Calculated properties

With r²SCAN, we obtain for F8Li3Ti (space group Cmcm) a formation energy of -3.12 eV/atom. Calculations on CaGa6Te10 (space group C2) with r2SCAN+rVV10 yield an electron mass (along b) of 0.46 m_e, an electron mass (at 2° from [10−1]) of 0.64 m_e and an electron mass (at 18° from [101]) of 1.6 m_e. Calculations on α-Na2NpO4 with r2SCAN+U yield an energy above hull of 0.0 meV/atom and a density of 6.05 g/cm³. Calculations on AgAl2Sc2 (space group P4/mbm) with r²SCAN yield a states at the Fermi level per eV per atom of its element (Sc 3d) of 1.13, a states at the Fermi level per eV per atom of its element (Ag 4d) of 0.074 and a states at the Fermi level per eV per atom of its element (Al 3p) of 0.31. Calculations on chromium gallium carbide (Cr2GaC) (space group R-3m) with r²SCAN (remark: metallic, and in good metals electrons carry most of the heat) yield a bulk over shear modulus of 1.66, a longitudinal sound speed of 6.31 km/s, a transverse sound speed of 3.65 km/s, a mean sound speed of 4.05 km/s, a Debye temperature of 528 K and a minimum lattice thermal conductivity of 1.5 W/(m K). With r2SCAN+U+rVV10, we obtain for Br7SeV3 (space group Cm) a nearest neighbours (V–Se) of 2.48 Å and a nearest neighbours (V–Br) of 2.53 Å. Calculations on cubic dimagnesium stannide with r²SCAN yield a formation energy of -0.26 eV/atom. As measured, it has a formation enthalpy of -80.6 kJ/mol. With r2SCAN+rVV10, we obtain for Na3PuTe6Y2 (space group C2/m) a net magnetic moment of 0.00 μB/atom.